{"compound": "anatase TiO₂(101) without adsorbates", "system": "reaction SiH3(NiPr2) → SiH3* + NiPr2* (dissociative adsorption), simulation cell of area 1.16 nm²", "method": "RPBE//r2SCAN+rVV10", "remark": "r2SCAN+rVV10 missed its lab check on barriers", "energy barrier relative to the adsorbed reactants [eV]": 1.43, "E_TS relative to the separated reactants [eV]": 1.81, "E_a,rev [eV]": 0.88, "maximum cumulative rise in energy from any state to a later one on the reaction profile, net of any dips [eV]": 1.81}
{"compound": "amorphous SiO₂ surface bearing 1.4 free OH groups per square nanometer", "system": "etch step (*O)3Si(OH) + HF(g) + NH3(g) → (*O)3SiF + H2O(g) + NH3(g) (HF replacing OH, with NH3 as the proton's relay), reacting Si initially has O nearest neighbors at 1.62, 1.63, 1.65 and 1.66 Å and loses its bond to the one at 1.62 Å, 1.45 nm² cell", "method": "RPBE//r2SCAN+rVV10", "remark": "r2SCAN+rVV10 missed its lab check on barriers; a lower path may exist; one patch of a glass that a learned potential made; one site of one small amorphous model; the surface is metastable, as it has a lower form", "activation barrier relative to the adsorbed reactants [eV]": 0.73, "barrier height relative to the separated reactants [eV]": -0.05, "E_a,rev (from an intermediate) [eV]": 0.15, "overall activation barrier including desorption (largest uphill energy difference from any state to a later one) [eV]": 0.73}
{"compound": "Ge(111) capped by a monolayer of H, one on each topmost Ge", "system": "etch step (*Ge)Si(OH)3 + H(g) → *Ge• + SiH(OH)3(g) (H• breaking the last Si-Ge back bond, from the Si side), cell area 1.25 nm²", "method": "r2SCAN+rVV10", "remark": "this method missed its lab check on barriers; no saddle was found; semilocal DFT tends to lower or remove radicals' barriers", "activation barrier relative to the initial state [eV]": 0.00, "maximum energy climb along the path through desorption, from any state to a later one [eV]": 0.25}
{"compound": "a-Si₃N₄ surface at coverages of 4.3 nm⁻² for NH₂ and 4.3 nm⁻² for NH", "system": "etch step (*N)3SiF + HF(g) + HF(g) → (*N)2SiF2 + *NH + HF(g) (HF breaking the Si-N back bond, with a second HF as the proton's relay), reacting Si: initial d(Si-F) = 1.60 Å, d(Si-N) = 1.73, 1.76, 1.78 Å, 1.78 Å bond broken, 1.16 nm² supercell", "method": "r2SCAN+rVV10", "remark": "this method missed its lab check on barriers; a higher saddle may lie on the way; a proton is already shared or passed in the adsorbed state; its edge-sharing tetrahedra may be unusually reactive; one patch of a glass that a learned potential made; one site of one small amorphous model; the surface is metastable, as it has a lower form", "activation barrier relative to the adsorbed reactants [eV]": 0.82}
{"compound": "chlorinated α-Al₂O₃(0001) with 5.1 terminal Cl/nm² and 5.1 bridging OH/nm²", "system": "reaction O-H* + ZrCp(NMe2)3 → O-Zr(C5H5)(NMe2)2* + HNMe2 (first ligand exchange), surface supercell of 1.37 nm²", "method": "RPBE//r2SCAN+rVV10", "remark": "r2SCAN+rVV10 missed its lab check on barriers; a higher saddle may lie on the way; a lower path may exist; the saddle covers only a later part of the step", "barrier height with respect to an intermediate [eV]": 6.10, "transition state energy with respect to the isolated reactants [eV]": 4.75}
{"compound": "Si(111), with one OH on each top Si atom", "system": "etch step (*Si)3Si(OH) + HF(g) + HF(g) → (*Si)2SiF(OH) + *SiH + HF(g) (HF breaking the Si-Si back bond, with a second HF as the proton's relay), 1.15 nm² cell", "method": "r2SCAN+rVV10", "remark": "this method missed its lab check on barriers", "activation barrier relative to the adsorbed reactants [eV]": 2.03, "barrier height relative to the separated reactants [eV]": 0.34, "reverse barrier height measured from the adsorbed product state [eV]": 1.49}
{"compound": "H-covered Si₀.₅Ge₀.₅(100) surface (2×1, 1 H on each dimer atom)", "system": "etch step (*Si)Ge(OH)3 + H2O(g) → *SiH + Ge(OH)4(g) (H2O breaking the last Ge-Si back bond; once the site has reacted with 2 H2O), Ge site with initial Ge-O bond lengths of 1.78, 1.79 and 1.80 Å and Ge-Si of 2.39 Å, cleavage of the 2.39 Å bond, 1.22 nm² surface cell", "method": "HSE06-D3(BJ)//r2SCAN+rVV10 with a ωB97M-V cluster correction", "remark": "r2SCAN+rVV10 missed its lab check on barriers; a lower path may exist; one random arrangement of the alloy", "activation barrier relative to the adsorbed reactants [eV]": 2.12, "barrier height relative to the separated reactants [eV]": 1.69}